Compound & Case & Method & Remark & Ionization potential [eV] \\
\hline
ReTaS$_4$ & 2D sheet & PW91 & - & 5.6 \\
BiSbSTe$_2$ & 2D sheet & PBE+SOC & doubtful & 6.0 \\
InBiSe$_3$ & 2D sheet & HSE06@PBE & doubtful & 6.5 \\
Mo$_2$S$_3$Se & 2D sheet, uniaxial Δa/a$_0$ = +1.5%, with a the shortest lattice vector & HSE06@PBE & doubtful & 5.7 \\
Sn3GeS8 & sheet & HSE06 & - & 7.2 \\
Mo2SeTe3 & sheet, -0.5% uniaxial strain in its plane, at right angles to a shortest lattice vector & HSE06 & doubtful & 5.1 \\
GeS & 2D sheet, in-plane strain: +1%, biaxial & HSE06@PBE & - & 5.6 \\
HfSe$_2$ & 2D sheet, using the HfS$_2$ cell parameters & HSE06 & - & 5.5 \\